DFT results

1. methylated amorphous SiO2 (a model of SiOCH), with 2.8 Si-CH3 and 1.4 OH per nm², reaction OH* + BuCCH → C6H9* + H2O (BuCCH = 1-hexyne), 1.45 nm² cell, gas at 10 Pa: transition-state theory on r2SCAN+rVV10 (remark: this method missed its lab check on sticking probabilities; one patch of a glass that a learned potential made; the slab may have a lower form; with estimated vibrations) log10 of the prefactor of the reaction from the adsorbed state in s⁻¹ (250 °C) 12.0, log10 of the rate constant of the reaction from the adsorbed state in s⁻¹ (250 °C) -9.5
2. clean Ru(0001), reaction [C2F3O2]* + HfCp(NMe2)3 → NMe2* + [C2F3O2]Hf(C5H5)(NMe2)2* (HfCp(NMe2)3 = (cyclopentadienyl)tris(dimethylamido)hafnium) at a full inhibitor layer of CF3COOH (bound by CF3COOH → C2O2F3* + ½ H2; 6.3 per nm²), 1.57 nm² cell, gas at 10 Pa: transition-state theory on r2SCAN+rVV10 (remark: not checked against measurements; a surface atom is drawn up, over an unknown barrier; from a constrained structure, not a true saddle; the adsorbed precursor is ionized, so this holds only at about one per cell; with estimated vibrations) log10 of the prefactor of the reaction from the adsorbed state in s⁻¹ (250 °C) 8.4, log10 of the rate constant of the reaction from the adsorbed state in s⁻¹ (250 °C) -66.8
3. OH-terminated amorphous Al2O3 (7.2 OH nm⁻²), reaction O-H* + HfCl4 → O-HfCl3* + HCl at a full inhibitor layer of butylphosphonic acid (bound by BuPO3H2 + OH* → PC4H10O3* + H2O; 5.4 per nm²), less one molecule per cell,, 1.11 nm² cell, gas at 10 Pa: transition-state theory on r2SCAN+rVV10 (remark: not checked against measurements; from a constrained structure, not a true saddle; one patch of a glass that a learned potential made; the products lie above the transition state; the reference layer relaxed to a lower form; the slab has a lower form; the top may be a constrained point on the way into the layer; with estimated vibrations) log10 of the prefactor of the reaction from the adsorbed state in s⁻¹ (250 °C) 13.1, log10 of the rate constant of the reaction from the adsorbed state in s⁻¹ (250 °C) 6.2
4. a-Si3N4 with 4.3 NH2/nm² and 4.3 NH/nm², reaction [C11H19O2]* + MoCl5 → Cl* + [C11H19O2]MoCl4 at a full inhibitor layer of 2,2,6,6-tetramethyl-3,5-heptanedione (enol) (bound by Hthd + NH2* → C11H19O2* + NH3; 1.7 per nm²), less one molecule per cell,, 1.16 nm² cell, gas at 10 Pa: transition-state theory on r2SCAN+rVV10 (remark: not checked against measurements; a higher saddle may lie on the way; from a constrained structure, not a true saddle; its edge-sharing tetrahedra may be unusually reactive; one patch of a glass that a learned potential made; the adsorbed precursor is ionized, so this holds only at about one per cell; the reference layer relaxed to a lower form; the slab has a lower form; with estimated vibrations) log10 of the prefactor of the reaction from the adsorbed state in s⁻¹ (400 °C) 10.6, log10 of the rate constant of the reaction from the adsorbed state in s⁻¹ (400 °C) -16.3
5. clean Co(0001), reaction Ru(EtCp)2 → Ru(EtCp)* + EtCp* (Ru(EtCp)2 = bis(ethylcyclopentadienyl)ruthenium) at a full inhibitor layer of butanal (bound by butanal → C4H7O* + ½ H2; 6.1 per nm²), less one molecule per cell,, 1.47 nm² cell, gas at 10 Pa: transition-state theory on r2SCAN+rVV10 (remark: not checked against measurements; from a constrained structure, not a true saddle; the inhibitors move aside, over an unknown barrier; the reference layer relaxed to a lower form; with estimated vibrations) log10 of the prefactor of the reaction from the adsorbed state in s⁻¹ (250 °C) 13.1, log10 of the rate constant of the reaction from the adsorbed state in s⁻¹ (250 °C) -58.9
6. a-MoO3 with 4.1 OH/nm² (Mo native oxide model), reaction O-H* + Ru(tmm)(CO)3 → O-Ru(CO)3(tmm·H)* (Ru(tmm)(CO)3 = tricarbonyl(trimethylenemethane)ruthenium) at a full inhibitor layer of 3-hexyne (bound by hexyne + H* → C6H11*; 2.7 per nm²), 1.46 nm² cell, gas at 10 Pa: transition-state theory on r2SCAN+rVV10 (remark: not checked against measurements; a structure isn't fully relaxed; from a constrained structure, not a true saddle; one patch of a glass that a learned potential made; with estimated vibrations) log10 of the prefactor of the reaction from the adsorbed state in s⁻¹ (250 °C) 13.2, log10 of the rate constant of the reaction from the adsorbed state in s⁻¹ (250 °C) -5.0
7. bare Mo(110), reaction [C4H9S]* + Mo(C6H6)2 → [C4H9S]Mo(C6H6)* + C6H6 at a full inhibitor layer of butanethiol (bound by BuSH → C4H9S* + ½ H2; 5.9 per nm²), 1.54 nm² cell, gas at 10 Pa: transition-state theory on r2SCAN+rVV10 (remark: not checked against measurements; a structure isn't fully relaxed; from a constrained structure, not a true saddle; with estimated vibrations) log10 of the prefactor of the reaction from the adsorbed state in s⁻¹ (250 °C) 11.8, log10 of the rate constant of the reaction from the adsorbed state in s⁻¹ (250 °C) -51.7
8. amorphous HfO2 with 6.7 OH per nm², reaction [C4H10N]* + HfCl4 → Cl* + [C4H10N]HfCl3 at a full inhibitor layer of butylamine (bound by BuNH2 + OH* → C4H10N* + H2O; 4.2 per nm²), 1.19 nm² cell, gas at 10 Pa: transition-state theory on r2SCAN+rVV10 (remark: not checked against measurements; one patch of a glass that a learned potential made; with estimated vibrations) log10 of the prefactor of the reaction from the adsorbed state in s⁻¹ (250 °C) 13.1, log10 of the rate constant of the reaction from the adsorbed state in s⁻¹ (250 °C) 4.8
9. bare W(110), reaction HexSH → C6H13S* + H* (by C-H scission; HexSH = hexanethiol), 1.13 nm² cell, gas at 10 Pa: transition-state theory on r2SCAN+rVV10 (remark: this method missed its lab check on sticking probabilities; with estimated vibrations) log10 of the prefactor of the reaction from the adsorbed state in s⁻¹ (250 °C) 12.9, log10 of the rate constant of the reaction from the adsorbed state in s⁻¹ (250 °C) 7.2
10. H-terminated Si(110) (one H per top-layer Si atom), reaction SnCl4 → SnCl3* + Cl* (opening one of the surface's Si-Si bonds), 1.25 nm² cell, gas at 10 Pa: transition-state theory on r2SCAN+rVV10 (remark: this method missed its lab check on sticking probabilities; a lower path may exist; with estimated vibrations) log10 of the prefactor of the reaction from the adsorbed state in s⁻¹ (250 °C) 12.1, log10 of the rate constant of the reaction from the adsorbed state in s⁻¹ (250 °C) -9.0
11. bare Cu(111), reaction [C11H19O2]* + Ru(tmm)(CO)3 → [C11H19O2]Ru(tmm)(CO)2* + CO (Ru(tmm)(CO)3 = tricarbonyl(trimethylenemethane)ruthenium) at a full inhibitor layer of 2,2,6,6-tetramethyl-3,5-heptanedione (enol) (bound by Hthd → C11H19O2* + ½ H2; 1.3 per nm²), 1.48 nm² cell, gas at 10 Pa: transition-state theory on r2SCAN+rVV10 (remark: not checked against measurements; from a constrained structure, not a true saddle; with estimated vibrations) log10 of the prefactor of the reaction from the adsorbed state in s⁻¹ (250 °C) 13.1, log10 of the rate constant of the reaction from the adsorbed state in s⁻¹ (250 °C) -7.1